Computed values

Within r2SCAN+rVV10, C17H18O2 in P2_1 is found to have a hole mass (along b) of 40 m_e and a hole mass (at 4° from a) of 49 m_e.